{"compound": "c-boron nitride", "system": "Zr on the B site (Zr_B), charge +1, no free-carrier scattering, 1e20 defects/cm³", "method": "HSE06 (partly with r2SCAN force constants) + T-matrix and Boltzmann transport", "remark": "the same calculation in r2SCAN missed its lab check on dopants that give free carriers; the defect's scattering is probably a little low; from a small supercell, whose images affect the defect strongly", "⟨τ_ph-def⁻¹⟩ at 3 THz (IFC perturbation only) [ns⁻¹]": 1.8, "⟨τ_ph-def⁻¹⟩ at 4 THz (IFC perturbation only) [ns⁻¹]": 7.1, "⟨τ_ph-def⁻¹⟩ at 6 THz (IFC perturbation only) [ns⁻¹]": 77, "⟨τ_ph-def⁻¹⟩ at 8 THz (IFC perturbation only) [ns⁻¹]": 540, "⟨τ_ph-def⁻¹⟩ at 12 THz (IFC perturbation only) [ns⁻¹]": 200, "⟨τ_ph-def⁻¹⟩ at 16 THz (IFC perturbation only) [ns⁻¹]": 140}
{"compound": "the gas-phase dissociative electron attachment e⁻ + ReO2 → ReO⁻ + O", "method": "r2SCAN-D4//ωB97X-D3(BJ)", "remark": "not checked against measurements", "thermochemical threshold at 0 K [eV]": 5.67}
{"compound": "dissociation of an isolated SeOF₃ molecule into SeOF₂ and F⁻ upon capture of a free electron", "method": "ωB97M-V//ωB97X-D3(BJ)", "remark": "not checked against measurements", "thermochemical threshold at 0 K [eV]": -2.50}
{"compound": "β-Ga2O3", "space_group": "C2/m", "system": "W on Ga's site, charge +2, spin 1/2, on the Ga site with 6 O at a mean 2.00 Å, about Cs symmetry, nucleus: O with 2 Ga at 1.89 to 2.04 Å and 1 W at 1.93 Å, 1.93 Å from the atom with the most spin, mean of 2 alike", "method": "r2SCAN on HSE06 geometries", "remark": "in a test radical the isotropic part was over 25% off the all-electron value", "isotropic part of the ¹⁷O hyperfine tensor [MHz]": -2.43, "axial component of the ¹⁷O hyperfine tensor, (A∥ − A_iso)/2 [MHz]": -6.74}
{"compound": "gas-phase dissociation MgH(NEtMe)⁺ → Mg(NEtMe) + H⁺", "method": "ωB97M-V//ωB97X-D3(BJ)", "remark": "not checked against measurements", "0 K dissociation energy [eV]": 9.40}
{"compound": "Ir (iridium)", "space_group": "Fm3̄m", "system": "bound vacancy–hydrogen pair, H next to 3 Ir", "method": "DFT-r2SCAN", "binding energy E_b between the vacancy and the H interstitial (zero-point vibrations omitted, positive if binding is favourable) [eV]": 0.99, "ZPE-corrected binding energy of interstitial hydrogen to the vacancy (positive for attraction) [eV]": 0.90}
{"compound": "scission of surface-bound CHCH(O)CHCHC into surface-bound CCHCHCHO and CH on W(110)", "method": "harmonic transition-state theory on rev-vdW-DF2", "remark": "this method missed its lab check on barriers", "decadic logarithm of the forward rate coefficient in s⁻¹ at 200 °C": 9.6, "decadic logarithm of the forward rate coefficient in s⁻¹ at 300 °C": 10.3, "decadic logarithm of the forward rate coefficient in s⁻¹ at 400 °C": 10.8, "log10 k_b (s⁻¹ per site, unit coverages) at 300 °C": 0.4}
{"compound": "180° domain wall parallel to (101̄0) in AlP (wurtzite, P6_3mc)", "system": "the zigzag inversion boundary IDB*, at +3% biaxial strain across the polar axis", "method": "LDA on r2SCAN+rVV10 geometries", "remark": "not checked against measurements", "areal energy density of the domain wall [mJ/m²]": 164.6, "ΔE‡ for a one-step displacement of the whole domain wall, per wall area [mJ/m²]": 358.4}
{"compound": "gadolinium-doped wurtzite AlN (33.3% of cation sites)", "system": "(0001) film at 0% biaxial strain, one quasi-random Al32Gd16N48 cell, uniform polarization reversal through the layered hexagonal structure", "method": "DFT-r2SCAN", "½ΔP on switching, c-axis component [μC cm⁻²]": 108.2}
{"compound": "Si(100)-(2×1), with one H on each dimer atom, after adsorbing 0.8 HF per nm²", "system": "1.18 nm² cell", "method": "r2SCAN+rVV10", "remark": "a rebuilt layer, which a real surface needn't reach", "N_broken (back bonds, per cell)": 1}
{"compound": "a free-standing (100) film of 6 cation layers cut from monoclinic (P21/c) ZrO2", "system": "with 1 × (O replaced by 2 F) on each face per 28 Å² cell", "method": "HSE06 on r2SCAN+rVV10 geometries", "remark": "this method missed its lab check; the k-mesh can miss a band edge", "ionization energy from the bulk VBM averaged over both surfaces [eV]": 9.77}
{"compound": "wurtzite polymorph of GaN with 4.17 vacancies per 100 cation sites charge-balanced by 4.17 vacancies per 100 N sites", "system": "stress-free, Ga46N46 cell, uniform polarization reversal through the layered hexagonal structure", "method": "DFT (LDA)", "remark": "not checked against measurements", "barrier height for polarization switching [meV per formula unit]": 365.3, "energy difference between the reversed and initial states at fixed dopant positions [meV per formula unit]": 0.1}